NbWIr2 (Pmmm), 193Ir Mössbauer parameters / r2SCAN / quadrupole splitting (Ir): 0.02 mm/s
WIrPt (Imm2), 193Ir Mössbauer spectrum / r2SCAN / quadrupole splitting (Ir): 1.12 mm/s / field gradient Vzz (Ir): 6.97 ×10²¹ V/m² / field gradient's asymmetry (Ir): 0.49